Bi3SbSSeTe4 [No. 8] by r2SCAN+D3(BJ) (remark: doubtful: the cell and its end members may not have kept one structure) → excess enthalpy over a mechanical mixture of Cm Sb4SSeTe4 and Cm Bi4SSeTe4 9.599 meV per atom
Bi2Sb2SSeTe4 [No. 8] by PBEsol+D3(BJ) → excess enthalpy over a mechanical mixture of Cm Sb4SSeTe4 and Cm Bi4SSeTe4 -0.843 meV per atom